Simulation summary

GaAl2BN4 (I-42m), -3% biaxial strain in the (001) plane
functional: vdW-DF2
strain energy E_s: 20.88 meV atom⁻¹
mean in-plane stress (negative in compression): -11.64 GPa

FeRuGa6 (Pmn21)
functional: r²SCAN
atomic volume: 16.5 Å3/atom

Hg5S3Te2 (I-4m2)
functional: r²SCAN
ρ: 7.607 g/cm³
average nearest-neighbor distance: 2.660 Å
lattice constant a: 4.412 Å
unit-cell parameter c: 30.37 Å
⟨d⟩ from the Hg site to its 4 NNs: 2.683 Å

HfAsBi (P4/nmm)
functional: revTPSS
remark: doubtful
density of states within about 0.4 eV of the Fermi energy: 0.213 states/eV per atom